Formula; Symmetry; Case; Theory; Remark; Result
BaAlAsPO₈; P3m1; shear strain of +3.6% between the [11̄00] and [0001] directions; AM05; -; density of states within about 0.4 eV of the Fermi level 0.523 states/eV per atom
La₅Cd₂Sn intermetallic; I4/mcm; biaxial ε∥ = -2.4%, (001) plane; mBEEF; -; density of states within about 0.4 eV of the Fermi level 1.261 states/eV per atom
Ta₃Pb intermetallic; I4̄2m; -; r²SCAN+SOC; -; density of states within about 0.4 eV of the Fermi level 0.559 states/eV per atom
In₃NAs₂; P3m1; under 4 GPa; DFT-PBEsol; -; density of states within about 0.4 eV of the Fermi level 0.130 states/eV per atom
Sc4ZrSe; C2/c; -; DFT (LDA); -; density of states within about 0.4 eV of the Fermi level 1.139 states/eV per atom
VPtSe₃Te; C2/m; -; DFT-PBEsol; -; "density of states within about 0.4 eV of the Fermi level 0.567 states/eV per atom; spin polarisation near the Fermi level 49.40 %; largest spin moment on one atom 1.340 μB"
TiMo₂AlC₂ (titanium molybdenum aluminum carbide); P6₃/mmc; -; MS1; -; density of states within about 0.4 eV of the Fermi level 0.425 states/eV per atom
MnGa₂SbO₈; Cmmm; under 5 GPa; DFT-r2SCAN; -; "density of states within about 0.4 eV of the Fermi level 0.244 states/eV per atom; spin polarisation near the Fermi level 74.55 %; largest spin moment on one atom 2.375 μB"
Sc₂Ni₉Ga intermetallic; P4/mmm; -; DFT (LDA); -; "density of states within about 0.4 eV of the Fermi level 1.031 states/eV per atom; spin polarisation near the Fermi level -13.97 %; largest spin moment on one atom 0.235 μB"
SnNbPt₂Se₈ (tin niobium platinum selenide); P2/m; -; DFT-HSE06; -; density of states within about 0.4 eV of the Fermi level 0.212 states/eV per atom
Pd₂Ni intermetallic; I4/mmm; FM state; DFT-r2SCAN; -; "density of states within about 0.4 eV of the Fermi level 0.966 states/eV per atom; spin polarisation near the Fermi level -67.39 %; largest spin moment on one atom 1.055 μB"
Mn8Te3Se5; Cm; -; rVV10; not the ground state; "density of states within about 0.4 eV of the Fermi level 0.867 states/eV per atom; spin polarisation near the Fermi level 6.38 %; shear modulus (Hill average) 11.98 GPa; Young's modulus (Hill average) 31.54 GPa; largest spin moment on one atom 2.926 μB; Poisson's ratio (Hill average) 0.316"